* C2/c ZrMo2O8(001) on P-62m CaP(10-10): r2SCAN+rVV10 with HSE06 band edges valence band step from CaP to ZrMo2O8 -4.16 eV, conduction band step from CaP to ZrMo2O8 -0.86 eV